Calculated properties

YNiSb in F-43m was studied in r2SCAN+rVV10, where its crystal density equals 7.13 g/cm^3, its energy relative to competing phases equals -60 meV per atom and its cohesive energy (E<sub>coh</sub>) equals 5.01 eV/atom.

Within r2SCAN meta-GGA, Cs2NaMoF6 in P-6m2 is found to have a crystal density of 4.56 g/cm^3, an energy relative to competing phases of 87 meV per atom and a cohesive energy (E<sub>coh</sub>) of 4.20 eV/atom.

tetragonal GdRhH<sub>2</sub> in P4/mmm, #123 was studied in r2SCAN meta-GGA, where its formation energy equals -0.6 eV/atom.

Within r2SCAN meta-GGA, tetragonal ThMnCuGe<sub>2</sub> in I-4m2, #119 is found to have a largest site-resolved magnetic moment of 3.49 μ_B and a spin polarization ratio at the Fermi energy (absolute value) of 32 %.